compound, system, theory, remark, Arrhenius parameter Ea of molecular desorption at 250 °C [eV], log10 of the first-order rate constant for molecular desorption in s⁻¹ at 150 °C, log10 of the first-order rate constant for molecular desorption in s⁻¹ at 250 °C, log10 of the first-order rate constant for molecular desorption in s⁻¹ at 350 °C, log10 of the first-order rate constant for molecular desorption in s⁻¹ at 450 °C
a-SiO2 with a surface OH coverage of 4.1 per nm², "Si3H8 adsorbed, 1.45 nm² supercell", transition-state theory on optB88-vdW//r2SCAN+rVV10, not checked against measurements; one patch of a glass that a learned potential made; the slab has a lower form, 0.78, 7.8, 9.6, 10.8, 11.6